Calculated properties

Crystal & Symmetry & Case & Theory & 900 K Seebeck coefficient when doped to 1e+18 carriers per cubic centimeter [μV/K] & 900 K Seebeck coefficient when doped to 1e+19 carriers per cubic centimeter [μV/K] & 900 K Seebeck coefficient when doped to 1e+20 carriers per cubic centimeter [μV/K] & 900 K Seebeck coefficient when doped to 1e+21 carriers per cubic centimeter [μV/K] \\
\hline
BaN10Si7 & No. 7 & free carriers (electrons) & HSE06 + spin-orbit coupling & -606 & -408 & -215 & -67 \\
BaO8P2Si & No. 12 & hole carriers & HSE06 + spin-orbit coupling & 782 & 583 & 385 & 186 \\